Computed values

Crystal, Symmetry, System, Method, Remark, Formation energy with Fermi level in mid gap [eV]
Ta2RuPtSn2, I-42d, "Ge on Sn's site, in the growth that favours it most", r2SCAN with HSE06 band edges, -, 0.16
Bi10Mo3O24, "C2, No. 5", "Cl_O, 4c site at fractional coordinates (0.18, 0.14, 0.84), growth optimized for forming this defect", r2SCAN with HSE06 band edges, further charges may be stable, 1.30
Rb2Mg5As4, "Cmcm, No. 63", "Rb_i, optimal growth conditions for forming the defect", r2SCAN+rVV10 with HSE06 band edges, -, 2.68
spinel zinc gallate, "Fd-3m, No. 227", "O_i, optimal growth conditions for forming the defect", r2SCAN with HSE06 band edges, -, 3.60
ordered ZnTe0.75Se0.25, "P-43m, No. 215", "Al_Zn, optimal growth conditions for forming the defect", r2SCAN+rVV10 with HSE06 band edges, -, 0.29
Ga2SiS, "I-42d, No. 122", "V_Si, optimal growth conditions for forming the defect", r2SCAN with HSE06 band edges, further charges may be stable, 1.68
pyrite-type zinc peroxide, -, "F_O, in equilibrium with the host's decomposition products", r2SCAN with HSE06 band edges, further charges may be stable, -0.36
ordered In0.25Ga0.75As, "P-43m, No. 215", "As_Ga, optimal growth conditions for forming the defect", r2SCAN+rVV10 with HSE06 band edges, -, 1.42